First-principles data

| formula | system | functional | remark | result |
|---|---|---|---|---|
| gaseous ZnEt2(SMe2) | name: (dimethyl sulfide)diethylzinc | ωB97M-V//ωB97X-D3(BJ) | more diffuse functions might bind the anion more; the ion is at best metastable | Zn 4s character of the excess-electron orbital in the fragmented anion 25 %; C 2p character of the excess-electron orbital in the fragmented anion 12 %; C 2s character of the excess-electron orbital in the fragmented anion 7 %; excess-electron MO character beyond the occupied free-atom AO shells in the dissociated anion 52 %; ⟨r²⟩^(1/2) of the extra electron's orbital in the dissociated anion 3.0 angstrom |
| gaseous ZnCl2(PH3) | name: dichloro(phosphine)zinc | ωB97M-V//ωB97X-D3(BJ) | - | Zn 4s character of the excess-electron orbital in the fragmented anion 56 %; Cl 3p character of the excess-electron orbital in the fragmented anion 23 %; excess-electron MO character beyond the occupied free-atom AO shells in the dissociated anion 17 %; ⟨r²⟩^(1/2) of the extra electron's orbital in the dissociated anion 2.1 angstrom |